Simulation summary

Q: What does r²SCAN give for BaSb2Te4 in Fdd2, No. 43?
A: The r2SCAN band gap without spin-orbit coupling is 1.11 eV.

Task: estimate the r²SCAN result for NaTlIn2Cl4 in P2/m, No. 10.
Answer: r2SCAN band gap without spin-orbit coupling 1.49 eV

Q: What does r²SCAN give for Ba2HgO2At2 in C2/m?
A: The r2SCAN band gap without spin-orbit coupling is 2.99 eV.

Q: What does r²SCAN give for Cs2IrAgH6 in P-3m1, No. 164?
A: The r2SCAN band gap without spin-orbit coupling is 3.38 eV.

Q: What does r²SCAN give for Cs2CaThTe4 in P2/m, No. 10?
A: The r2SCAN band gap without spin-orbit coupling is 1.69 eV.

Task: estimate the r²SCAN result for NaMgRhF6 in P-31c, No. 163.
Answer: r2SCAN band gap without spin-orbit coupling 2.81 eV

Q: What does r²SCAN give for C8H12Br2O in P-1, No. 2?
A: The r2SCAN band gap without spin-orbit coupling is 4.75 eV.

Task: estimate the r²SCAN result for NH4PH2Se2 in Cmme, No. 67.
Answer: r2SCAN band gap without spin-orbit coupling 2.26 eV

Task: estimate the r²SCAN result for C10H9Cl4N3Pt in P21/m, No. 11.
Answer: r2SCAN band gap without spin-orbit coupling 1.45 eV

Task: estimate the r²SCAN result for RbNaSnF6 in P-31c.
Answer: r2SCAN band gap without spin-orbit coupling 6.53 eV

Q: What does r²SCAN give for SnSiO3 in R-3, No. 148?
A: The r2SCAN band gap without spin-orbit coupling is 1.87 eV.

Task: estimate the r²SCAN result for Rb3SrHg2F9 in P-3m1, No. 164.
Answer: r2SCAN band gap without spin-orbit coupling 2.68 eV